DFT results

At the r²SCAN+rVV10 level, PdB2S4O16 (space group P-1) shows a density of states effective mass for electrons of 27 mₑ, an effective density of states at the conduction band edge at 300 K of 3.5e+21 cm^-3, a gap to the next-higher conduction band of 3.70 eV, an effective mass (holes) of 34 mₑ, a m*_DOS,h of 16 mₑ and a Nv at 300 K of 1.6e+21 cm^-3.
According to r2SCAN meta-GGA, CoSr3ON2 (space group P4/mmm, tetragonal) has a density of states effective mass for electrons of 7.6 mₑ, an effective density of states at the conduction band edge at 300 K of 5.3e+20 cm^-3, a gap to the next-higher conduction band in the same spin channel of 0.95 eV, an effective mass (holes) of 0.59 mₑ, a m*_DOS,h of 0.71 mₑ and a Nv at 300 K of 1.5e+19 cm^-3.
At the r2SCAN meta-GGA level, K4YPu3O12 (space group I4/mmm) shows a density of states effective mass for electrons of 5.3 mₑ, an effective density of states at the conduction band edge at 300 K of 3.1e+20 cm^-3, a gap to the next-higher conduction band in the same spin channel of 0.02 eV, a separation between the spin-up and spin-down conduction band minima of 0.17 eV, an effective mass (holes) of 4.0 mₑ and a m*_DOS,h of 5.9 mₑ.
At the r²SCAN+U level, AuMnAg2Cl8 (space group P-1, triclinic) shows a density of states effective mass for electrons of 1.2 mₑ, an effective density of states at the conduction band edge at 300 K of 3.1e+19 cm^-3, a gap to the next-higher conduction band in the same spin channel of 0.29 eV, a separation between the spin-up and spin-down conduction band minima of 0.32 eV, an effective mass (holes) of 2.2 mₑ and a m*_DOS,h of 3.1 mₑ.
At the r2SCAN meta-GGA level, TiCu2F8 (space group C2/m, monoclinic) shows a density of states effective mass for electrons of 13 mₑ, an effective density of states at the conduction band edge at 300 K of 1.1e+21 cm^-3, a gap to the next-higher conduction band in the same spin channel of 0.00 eV, an effective mass (holes) of 4.2 mₑ, a m*_DOS,h of 11 mₑ and a Nv at 300 K of 9.5e+20 cm^-3.
According to r2SCAN meta-GGA, GaBa4SbO8 (space group Cmmm, orthorhombic) has a density of states effective mass for electrons of 0.44 mₑ, an effective density of states at the conduction band edge at 300 K of 7.3e+18 cm^-3, a gap to the next-higher conduction band of 0.90 eV, an effective mass (holes) of 2.8 mₑ, a m*_DOS,h of 5.8 mₑ and a Nv at 300 K of 3.5e+20 cm^-3.
According to r²SCAN+rVV10, In(IO3)2(OH)·H2O (space group P-1) has a density of states effective mass for electrons of 2.5 mₑ, an effective density of states at the conduction band edge at 300 K of 9.7e+19 cm^-3, a gap to the next-higher conduction band of 0.00 eV, an effective mass (holes) of 7.7 mₑ, a m*_DOS,h of 8.6 mₑ and a Nv at 300 K of 6.4e+20 cm^-3.
At the r²SCAN+U+rVV10 level, HgNi2Br6 (space group P-31m) shows a density of states effective mass for electrons of 19 mₑ, an effective density of states at the conduction band edge at 300 K of 2.2e+21 cm^-3, a gap to the next-higher conduction band in the same spin channel of 0.00 eV, an effective mass (holes) of 1.5 mₑ, a m*_DOS,h of 6.0 mₑ and a Nv at 300 K of 3.7e+20 cm^-3.
At the r2SCAN meta-GGA level, SrYCuS3 (space group Cmcm) shows a density of states effective mass for electrons of 0.72 mₑ, an effective density of states at the conduction band edge at 300 K of 1.5e+19 cm^-3, a gap to the next-higher conduction band of 0.44 eV, an effective mass (holes) of 1.1 mₑ, a m*_DOS,h of 1.3 mₑ and a Nv at 300 K of 3.8e+19 cm^-3.
At the r2SCAN meta-GGA level, SnMnAgS4 (space group Imma, orthorhombic) shows a density of states effective mass for electrons of 0.84 mₑ, an effective density of states at the conduction band edge at 300 K of 1.9e+19 cm^-3, a gap to the next-higher conduction band in the same spin channel of 1.05 eV, an effective mass (holes) of 1.2 mₑ, a m*_DOS,h of 2.7 mₑ and a Nv at 300 K of 1.1e+20 cm^-3.
At the r2SCAN meta-GGA level, Sr2PtSnO6 (space group P21/c) shows a density of states effective mass for electrons of 1.9 mₑ, an effective density of states at the conduction band edge at 300 K of 6.7e+19 cm^-3, a gap to the next-higher conduction band of 0.00 eV, an effective mass (holes) of 1.9 mₑ, a m*_DOS,h of 3.5 mₑ and a Nv at 300 K of 1.6e+20 cm^-3.
According to r2SCAN meta-GGA, starovaite (V3Cu5KO13) has a density of states effective mass for electrons of 4.6 mₑ, an effective density of states at the conduction band edge at 300 K of 2.4e+20 cm^-3, a gap to the next-higher conduction band in the same spin channel of 0.02 eV, an effective mass (holes) of 33 mₑ, a m*_DOS,h of 14 mₑ and a Nv at 300 K of 1.4e+21 cm^-3.